DFT results

An isolated sheet of Si₃H (chlorine replacing the outermost hydrogen) was studied in HSE06 hybrid DFT, where its ionisation energy equals 6.18 eV.

a (101)-oriented BaSrCl₄ surface (No. 123) (film 4.1 angstroms in thickness) was studied in HSE06@PBE, where its ionisation energy equals 8.02 eV.